DFT results

Within r2SCAN, AgCrZrS4 (Imma) (at 300 K) is found to have a median phonon MFP for thermal transport of 21 nm, a median vg (heat carriers) of 2.2 km/s and a median heat-carrier lifetime of 11 ps. Within r2SCAN+rVV10, Ca3SnTe4 (P4/mmm, No. 123) (at 300 K) is found to have a median phonon MFP for thermal transport of 16 nm, a median vg (heat carriers) of 1.8 km/s and a median heat-carrier lifetime of 7.8 ps. NdCrOSe2 (C2/m) (at 300 K) was studied in r2SCAN, where its median phonon MFP for thermal transport equals 29 nm, its median vg (heat carriers) equals 2.3 km/s and its median heat-carrier lifetime equals 12 ps. Ba5Ir2O9 (P321, No. 150) (at 600 K) was studied in r2SCAN, where its median phonon MFP for thermal transport equals 10 nm, its median vg (heat carriers) equals 2.0 km/s and its median heat-carrier lifetime equals 5.4 ps. GaGeNSr2 (P21/m, No. 11) (at 600 K) was studied in r2SCAN, where its median phonon MFP for thermal transport equals 15 nm, its median vg (heat carriers) equals 2.4 km/s and its median heat-carrier lifetime equals 5.7 ps. 3R-CuInO2 (at 300 K) was studied in r2SCAN, where its median phonon MFP for thermal transport equals 150 nm, its median vg (heat carriers) equals 2.8 km/s and its median heat-carrier lifetime equals 43 ps. Within r2SCAN, Er2CdS4 (Fd-3m) (at 300 K) is found to have a median phonon MFP for thermal transport of 160 nm, a median vg (heat carriers) of 2.1 km/s and a median heat-carrier lifetime of 72 ps. NiO6RuSb (P-31c, No. 163) (at 300 K) was studied in r2SCAN+U, where its median phonon MFP for thermal transport equals 57 nm, its median vg (heat carriers) equals 3.3 km/s and its median heat-carrier lifetime equals 14 ps. Within r2SCAN+rVV10, ordered W0.875Mo0.125Se2 (P-6m2, No. 187) (at 300 K) is found to have a median phonon MFP for thermal transport of 180 nm, a median vg (heat carriers) of 2.7 km/s and a median heat-carrier lifetime of 57 ps. ordered Sr0.5Ca0.5Se (R-3m, No. 166) (at 300 K) was studied in r2SCAN+rVV10, where its median phonon MFP for thermal transport equals 29 nm, its median vg (heat carriers) equals 2.1 km/s and its median heat-carrier lifetime equals 13 ps. Co3V (Pm-3m, No. 221) (at 300 K) was studied in r2SCAN, where its median phonon MFP for thermal transport equals 37 nm, its median vg (heat carriers) equals 2.7 km/s and its median heat-carrier lifetime equals 14 ps. Ca2O6ScV (P21/c, No. 14) (at 300 K) was studied in r2SCAN, where its median phonon MFP for thermal transport equals 3.8 nm, its median vg (heat carriers) equals 3.3 km/s and its median heat-carrier lifetime equals 1.3 ps.